First-principles data

Compound	Space group	Case	Theory	Remark	Result
RuAl	Pm3̄m	(211)-oriented surface	RPBE//rev-vdW-DF2	not checked against measurements	surface energy γ 2.4 J/m^2
TaBr₅ on clean Cu(111)	-	molecular adsorbate, areal density 1.14 nm⁻²	rev-vdW-DF2	the same calculation in r2SCAN+rVV10 missed its lab check	energy of adsorption, negative when adsorption is favorable -1.78 eV
H adatom on the clean buckled-dimer Ge(100)-p(2×2) surface	-	areal density of adsorbates: 0.78 nm⁻²	r2SCAN+rVV10	-	shortest adsorbate–surface H–Ge distance 1.54 angstrom
Cl-covered GaAs(110) at a coverage of 11.8 Cl atoms/nm², starting from the clean surface	-	A = 1.35 nm² per surface cell	HSE06//r2SCAN+rVV10	a rebuilt layer, which a real surface needn't reach; r2SCAN+rVV10 missed its lab check on level shifts	modification-induced vacuum level shift, measured against the potential deep inside the slab 1.37 eV
gaseous SiH2(NEt2)	-	name: (diethylamido)dihydridosilicon	r2SCAN-D4//ωB97X-D3(BJ)	not checked against measurements	VIE 6.88 eV; adiabatic ionization energy 6.25 eV; E(neutral) − E(anion) with both at the neutral equilibrium geometry 0.23 eV; EA_adiab 0.97 eV; vertical electron detachment energy of the anion 1.77 eV
YAl₃N₄	Cm	Ta_Y, ordered alloy	DD-RSH-CAM	spin-orbit coupling matters here, and is left out; less sure for a partly filled d or f shell	(+/2+) charge transition level above the VBM 3.36 eV; (+/2+) charge transition level below the CBM 0.91 eV; (0/+) charge transition level above the VBM 3.61 eV; (0/+) charge transition level below the CBM 0.66 eV
H_O (one H on an O site) in amorphous In-Ga-Zn oxide with In:Ga:Zn = 2:3:1	-	Ga–H–Ga bridge in charge state -1, bonds of 1.69 and 1.80 Å, min. H···O separation 2.36 Å	r2SCAN meta-GGA	a learned potential made the glass; this method's wavenumbers just missed their lab check	highest harmonic wavenumber of H 1624 cm-1; q_Bader(H) -0.49 e
the reaction CHCHCCHCHO* → CCHCCHCHO* + H* on Ru(0001)	-	-	harmonic transition-state theory on rev-vdW-DF2	this method missed its lab check on barriers	200 °C forward rate constant, log10(k/s⁻¹) 10.2; 300 °C forward rate constant, log10(k/s⁻¹) 10.7; 400 °C forward rate constant, log10(k/s⁻¹) 11.2; common logarithm of the rate constant of the back reaction in s⁻¹ per site, at 300 °C and unit coverages 7.9